First-principles data

When Ta₂S₅ (space group Cmmm, #65) is calculated with SevenNet-l3i5 (machine-learned potential) (remark: without LO-TO splitting), the highest zone-center phonon frequency is 376 cm-1.
When Al₆InP₇ (space group R3m, #160) (+1% strain applied along the [112̄0] axis) is calculated with r²SCAN, the hole mass (harmonic mean over directions) is 0.429 m_e, the energy relative to the unstrained cell is 0.838 meV/atom and the uniaxial stress, positive in tension is 1.271 GPa.
We ran r²SCAN on RbMg4Bi3 (space group P4/mmm) and found that its lattice constant a is 4.785 Å, its lattice constant c is 11.42 Å, its density is 5.140 g/cm³ and its mean distance to the nearest neighbour is 3.055 Å.
We ran PET-OMAD-S+D3(BJ) (machine-learned potential) on C₆H₁₀BrNPbS₂ (space group P1̄, #2) and found that its formation energy is -0.24 eV/atom.
We ran HSE12s on Al₄MgY (space group F4̄3m, #216) (lattice parameters set to CaMgAl₄ values) and found that its density of states within about 0.2 eV of the Fermi level is 0.510 states/eV per atom.
When PtNa₂S₂ (space group Immm, #71) (+0.8% strain applied along the [010] axis) is calculated with GGA-PBEsol, the hole mass (harmonic mean over directions) is 1.094 m_e, the energy relative to the unstrained cell is 0.197 meV/atom and the uniaxial stress, positive in tension is 0.554 GPa.
We ran r²SCAN on RbAgSiH6 (space group P312) and found that its hole mass (harmonic mean over directions) is 0.746 m_e.
When Hf₂Se₃ (space group R3̄, #148) is calculated with PET-MAD-S 1.6 (machine-learned potential), the shear modulus (Hill average) is 49.44 GPa, the Young's modulus (Hill average) is 121.5 GPa, the elastic constant C11 is 129.1 GPa, the elastic constant C12 is 32.73 GPa, the elastic constant C13 is 54.38 GPa and the elastic constant C33 is 132.3 GPa.